Computed values

We ran LDA on AlIn$_2$GaO$_6$ (space group No. 146) (remark: doubtful: it includes the strain energy of another functional's geometry) and found that its mixing energy relative to In$_3$GaO$_6$ and Al$_3$GaO$_6$ in the R3 structure is 12.54 meV per atom.